1. ZrSnS4 [P2/m]: PET-MAD-S 1.6+D3(BJ) (machine-learned potential) energy of formation -1.2 eV/atom
2. Ba$_3$SiO$_5$ [I4/mcm, tetragonal]: DFT-PBE (remark: doubtful: it includes the strain energy of another functional's geometry) energy of formation -2.9 eV/atom